isolated slab with 6 metal-atom layers built from bulk ferroelectric Pca21 Hf0.5Zr0.5O2 in the (001) orientation, polar axis c, Hf and Zr in alternate planes, 1×2 cell, with 2 × (OH⁻ added on the positive face and H⁺ added on the negative face), doped with 1 N for O and 1 F for O per 53 Å² cell, dopants in the middle layers by r2SCAN+rVV10 (remark: not checked against measurements) => mean number of cations bound to F 3, mean bond length of F 2.280 Å, mean Bader charge of F -0.81 e, mean number of cations bound to N 4, mean bond length of N 2.120 Å, mean Bader charge of N -1.65 e